Calculated properties

* brannerite-type ZnV2O6 [C2/m], ion: O, by: vacancy, directions: 1: r2SCAN (on a learned potential's structures, which DFT didn't relax again where its forces were small, with any size correction from that potential's own relaxations) migration energy for vacancy-mediated O diffusion along the most favorable pathway 1.60 eV